Formula & Space group & System & Method & Remark & Average surface stress (f$_{xx}$ + f$_{yy}$)/2 (positive in tension) [N/m] \\
\hline
(110) enargite-type Cu$_3$SbS$_4$ surface & - & terminated by CuS over S & r2SCAN & - & -0.4 \\
Pb2Bi2Te5 & P-3m1 & (10-10) surface, ending in half a plane of Pb2Te over BiTe2 & r2SCAN+rVV10 & - & 0.8 \\
(010) Ag1 Dy1 Se2 surface & P2$_1$2$_1$2$_1$ & terminated by Se over Se and DyAg & r2SCAN & 4f levels left out & -0.1 \\
(001) Ag2 Ba1 Sn2 surface & I4/mmm & terminated by a half-occupied layer of Ba over Sn & r2SCAN & - & 0.0 \\
(01-12) Mo3 N2 surface & R-3m & terminated by N over Mo & r2SCAN & - & 3.4 \\
LiCa2Si3 & Pnnm & (010) surface, ending in Li over Ca & r2SCAN & - & 0.9 \\
ferrotapiolite (FeTa$_2$O$_6$) & - & (100) facet, terminated by 2 O over O & r2SCAN+U & - & -1.2 \\
(001) As2 Ir1 Ru1 Sr1 surface & I-4m2 & terminated by a half-occupied layer of Sr over As & r2SCAN & - & 0.5 \\
Sc5Ge3S & P63/mcm & (0001) surface, ending in half a plane of Sc2S over Sc3Ge3 & r2SCAN & - & 0.2 \\
(101) As3 Cd4 Cs1 surface & P4/mmm & terminated by a half-occupied layer of Cs over Cd & r2SCAN+rVV10 & - & -0.1 \\
Ta2AlC MAX phase & P63/mmc & (10-11) surface, ending in half a plane of C over Al & r2SCAN & - & 1.6 \\
(001) B1 Ru2 Sr1 Zn2 surface & P4/mmm & terminated by a half-occupied layer of Sr over Zn & r2SCAN & - & 0.1 \\